Simulation summary

crystal & symmetry & functional & calculated E$_g$^dir [eV] \\
\hline
MoCa$_2$O$_5$ & No. 107 & HSE06 & 4.931 \\